Calculated properties

According to r²SCAN, the (010) surface of ZrTi2Ge (space group Cmcm) has a surface formation energy of 1.8 J m-2.
At the r²SCAN level, the (0001) surface of PbSb2O6-type SrSb2O6 (space group P-31m) (remark: may be polar) shows a surface formation energy of 2.2 J m-2.
At the r²SCAN level, the (11-26) surface of AlAsGaP (space group R3m, rhombohedral) shows a surface formation energy of 1.1 J m-2.
According to r²SCAN+rVV10, the (211) surface of CdP2Sn chalcopyrite has a surface formation energy of 0.9 J m-2.
According to r²SCAN, the (10-11) surface of FeInMn7Nb3 (space group P3m1, trigonal) has a surface formation energy of 2.1 J m-2.
At the r²SCAN+rVV10 level, the (112) surface of C22F14 (space group C2/m, monoclinic) shows a surface formation energy of 0.1 J m-2.
According to r²SCAN, the (10-14) surface of calcite-type BGaO3 has a surface formation energy of 0.9 J m-2.
At the r²SCAN level, the (21-30) surface of Ba5O9Pt2 (space group P321, trigonal) (remark: may be polar) shows a surface formation energy of 0.9 J m-2.
At the r²SCAN level, the (02-21) surface of TeO3 (space group R-3c) shows a surface formation energy of 1.4 J m-2.
At the r²SCAN level, the (001) surface of Al5Ti2Zr (space group I4/mmm, tetragonal) shows a surface formation energy of 1.9 J m-2.
At the r²SCAN level, the (103) surface of CuAl2-type NiTa2 (treated as non-magnetic) shows a surface formation energy of 3.0 J m-2.
According to r²SCAN+rVV10, the (201) surface of B4C (space group Cm, monoclinic) (remark: may be polar) has a surface formation energy of 3.9 J m-2.
At the r²SCAN level, the (20-21) surface of AlB2-type Si2Th shows a surface formation energy of 1.0 J m-2.
According to r²SCAN, the (116) surface of B2Co2Y (space group I4/mmm, tetragonal) (treated as non-magnetic) has a surface formation energy of 2.3 J m-2.
At the r²SCAN level, the (112) surface of Al5Co6Mn (space group Cmmm, orthorhombic) shows a surface formation energy of 2.6 J m-2.
At the r²SCAN level, the (100) surface of F6InLiTl2 (space group Fm-3m, cubic) shows a surface formation energy of 0.3 J m-2.
According to r²SCAN+rVV10, the (100) surface of AlInSb2 (space group P-4m2, tetragonal) has a surface formation energy of 0.7 J m-2.
At the r²SCAN level, the (112) surface of BaCaTe4 (space group P4/nbm) shows a surface formation energy of 0.4 J m-2.
At the r²SCAN level, the (31-3) surface of BGa3N4 (space group Cm, monoclinic) shows a surface formation energy of 1.4 J m-2.
According to r²SCAN+U, the (20-3) surface of O23Pb8Ti8 (space group Pm, monoclinic) (remark: may be polar) has a surface formation energy of 0.9 J m-2.
According to r²SCAN, the (20-21) surface of MnRu3 (space group P63/mmc, hexagonal) has a surface formation energy of 2.7 J m-2.
According to r²SCAN, the (0001) surface of Al2Cs2O7Sb2 (space group P-3m1, trigonal) has a surface formation energy of 0.1 J m-2.
At the r²SCAN+U level, the (01-12) surface of Fe2LiO8Rh3 (space group R3m, rhombohedral) (remark: may be polar) shows a surface formation energy of 1.2 J m-2.
At the r²SCAN level, the (01-15) surface of AlCdSbTe (space group R3m, rhombohedral) (remark: may be polar) shows a surface formation energy of 0.6 J m-2.
According to r²SCAN+rVV10, the (110) surface of chalcopyrite As2SnZn has a surface formation energy of 0.8 J m-2.
At the r²SCAN level, the (001) surface of RhTi5 (space group Cmcm, orthorhombic) shows a surface formation energy of 2.1 J m-2.
According to r²SCAN+rVV10, the (10-10) surface of Cs3OBr (space group P63/mmc) has a surface formation energy of 0.2 J m-2.
According to r²SCAN, the (332) surface of GaHf2 (space group I4/mcm, tetragonal) has a surface formation energy of 2.0 J m-2.
At the r²SCAN level, the (010) surface of Y2Co3Al9 (space group Cmcm) (no spin) shows a surface formation energy of 1.7 J m-2.
According to r²SCAN+rVV10, the (021) surface of CdBiP (space group C2) has a surface formation energy of 0.6 J m-2.
According to r²SCAN, the (20-1) surface of MoTc2V8 (space group C2/m, monoclinic) has a surface formation energy of 3.1 J m-2.
At the r²SCAN level, the (210) surface of half-Heusler TiNiSn (space group F-43m) (no spin) shows a surface formation energy of 2.1 J m-2.